[r²SCAN+U] KCr₅O₈ (space group C2/m): energy above the ground-state hull = 20 meV atom⁻¹, volumetric mass density = 4.58 g/cm3